1. aqueous half-reaction [CuF4(H2O)2]⁻ + e⁻ ⇌ [CuF4(H2O)]²⁻ + H2O: ωB97M-V/SMD//B3LYP-D4 with 12 explicit outer waters (remark: the method's mean absolute error on like measurements is 0.19 V) standard reduction potential vs SHE 2.52 V
2. a-ZrO2, reaction Zr-O + H2S → Zr-SH + H-O of one molecule with one Zr-O bond, lowest among the bonds of this kind examined: PBE0-D3(BJ) on r2SCAN+rVV10 geometries (remark: the same calculation in r2SCAN+rVV10 missed its lab check on reaction energies; a learned potential made the glass; the search is unsure in glasses with a metal) reaction energy (from the free gas and the empty glass, negative if favourable) 0.03 eV